Calculated properties

amorphous InGaZnO4 (cooled at 270 K/ps), O atom (bonded to 3 In and 1 Zn at 2.00 to 2.20 Å), defect-free, quenched sample 3
functional: LAK on r2SCAN geometries
remark: such values missed their lab check; a learned potential made the glass
¹⁷O quadrupolar coupling constant C_Q: 3.03 MHz